DFT results

Crystal, Symmetry, Functional, Density of states within about 0.2 eV of the Fermi level [states/eV per atom]
As3 Cs1 Cu2 Mg2, "Pmmm, no. 47", r2SCAN, 0.464